First-principles data

elementary step SiH<sub>2</sub>F<sub>2</sub>* → SiHF<sub>2</sub>* + H* on Si-terminated MoSi<sub>2</sub>(10-11) (hexagonal phase) / r2SCAN+rVV10//rev-vdW-DF2 (remark: not checked against measurements; the surface itself rearranges; a pose with a barely broken bond is lower) / reaction energy relative to isolated adsorbed species, without coadsorbate interactions: -1.00 eV
InGaZnO<sub>4</sub> (space group P2/m), Mg<sub>Zn</sub>-F<sub>i</sub> complex, Ga and Zn ordered in rows, charge -1, atom: Mg with 1 F at 1.91 Å and 5 O at 2.01 to 2.21 Å, part of the defect / r2SCAN ΔSCF (remark: such values missed their lab check, which had only other elements; the frozen core may make Mg's shifts 10 to 20% too large) / Mg 2p core-level binding energy shift relative to substitutional Mg on the Zn site in charge state 0: -0.39 eV / initial-state Mg 2p binding-energy shift with respect to the Mg_Zn defect with charge 0: -0.44 eV / core-hole screening contribution to the Mg 2p binding-energy shift with respect to substitutional Mg_Zn with charge 0: 0.05 eV
asymmetric 33.6° grain boundary (-2 -13 5)/(-3 -3 2) (Σ33) in CsCl-type RhAl / DFT (PBEsol) (remark: not checked against measurements) / grain boundary formation energy: 1.63 J/m²
gas-phase ion-pair formation e⁻ + NiCp → Ni⁺ + Cp⁻ + e⁻ / CCSD(T)//ωB97X-D3(BJ) (remark: not checked against measurements) / thermochemical threshold at 0 K: 9.05 eV
θ-TaN(0001), with a full layer of NH in the places of the next N, reaction N-H* + HfCl4 → N-HfCl3* + HCl, 0.89 nm² cell, gas at 10 Pa / transition-state theory on optB88-vdW//r2SCAN+rVV10 (remark: r2SCAN+rVV10 missed its lab check on sticking probabilities; its electronic state is in doubt) / Arrhenius activation energy at 250 °C, relative to the adsorbed state: 0.34 eV / lg(k/s⁻¹) for the reaction starting from the adsorbed state, 250 °C: 9.8 / log10 k<sub>r</sub> (reverse reaction, k<sub>r</sub> in s⁻¹) at 250 °C: 6.5 / log10 of the reaction probability per impingement at T = 250 °C: 0.0
orthorhombic Pca2_1 ZrO<sub>2</sub> with Gd and Sc on 6.25% and 6.25% of the cation sites and compensating V_O on 3.12% of the O sites, fully relaxed, single Zr<sub>28</sub>Gd<sub>2</sub>Sc<sub>2</sub>O<sub>62</sub> SQS / r2SCAN+rVV10 (remark: a more distorted form of the stress-free polar phase is lower) / Bader charge of Gd (average): 2.20 e / Bader charge of Zr (average): 2.68 e / Bader charge of Sc (average): 2.12 e / Bader charge of O (average): -1.35 e
δ-Pd<sub>2</sub>Al<sub>3</sub> / rev-vdW-DF2 / maximum phonon frequency without LO-TO splitting: 362 cm⁻¹ / zero-point energy: 0.038 eV/atom / vibrational contribution to the molar entropy at 298 K, per mole of formula units: 144.6 J/(mol K)
gas-phase dissociative ionization e⁻ + HfF2(NMe2) → HfF(NMe2)⁺ + F + 2 e⁻ / r2SCAN-D4//ωB97X-D3(BJ) (remark: not checked against measurements) / thermochemical threshold at 0 K: 13.31 eV
amorphous In-Ga-Zn oxide (In:Ga:Zn = 3:2:1), O atom (bonded to 3 In and 1 Ga; 2.72 Å from the defect) at interstitial H (charge -1; as H on metal; nearest metals Ga at 1.8 Å, In at 2.0 Å, Zn at 2.4 Å, In at 2.5 Å and Ga at 2.8 Å) / HSE06 on r2SCAN geometries (remark: such values missed their lab check; a learned potential made the glass; usually not the lowest form at this charge; includes a lasting rearrangement of the glass; the sign means little, as η is near 1) / ¹⁷O C_Q: 2.45 MHz
atomic O adsorbed on Pt(111), with a quarter layer of O in fcc hollows (2×2), areal density of adsorbates: 0.94 nm⁻² / vdW-DF2 / shortest O_ads–Pt_surf bond distance: 2.06 Å
gas-phase reaction Zr(OMe)3(OiPr) → Zr(OH)(OMe)3 + propene / transition-state theory on r2SCAN-D4//PBE0-D3(BJ) (remark: not checked against measurements) / log10(k∞/s⁻¹) at 200 °C: -13.7 / log10(k∞/s⁻¹) at 300 °C: -8.9 / log10(k∞/s⁻¹) at 400 °C: -5.5
a-In-Ga-O (cation ratio In:Ga = 1:2), O atom (bonded to 1 In and 2 Ga; 3.96 Å from the defect) at an O vacancy holding one H (charge -1; as H on metal; the missing O was bonded to 2 In and 1 Ga; nearest metals Ga at 1.5 Å, In at 2.0 Å, In at 2.4 Å, Ga at 3.0 Å and Ga at 3.4 Å) / LAK on r2SCAN geometries (remark: such values missed their lab check; a learned potential made the glass; metals trap two of the electrons, and in HSE06 such forms are almost never as stable as charge +1) / ¹⁷O C_Q: -5.04 MHz
interstitial F in amorphous In-Ga-Zn oxide (In:Ga:Zn = 2:1:3), at a site where it rests at charge -1 as a fluoride ion, with F bonded to Zn at 2.00 Å, Zn at 2.23 Å, Fermi level at the conduction band minimum, against ½F2 / DD-PBE0 (remark: a learned potential made the glass; not checked against measurements; one site in one model) / defect formation energy, q = -1: -3.30 eV
clean Ag(111) surface after uptake of 10.4 I atoms/nm², removal of one surface atom as AgI(g), A = 0.86 nm² per surface cell / RPBE//r2SCAN+rVV10 (remark: not checked against measurements; a rebuilt layer, which a real surface needn't reach; an upper bound) / lowest removal energy found among the sites, with any ligands supplied by the surface: 0.93 eV
vapor-phase elimination of atomic Cl from GeClBr to give GeBr / r2SCAN-D4//ωB97X-D3(BJ) (remark: not checked against measurements) / dissociation energy at 0 K: 4.07 eV
NbRhSi (space group Pnma), r2SCAN structure, axes b < a < c / r2SCAN with spin–orbit coupling / v<sub>F</sub> (Fermi-surface average): 3.06 ×10⁵ m/s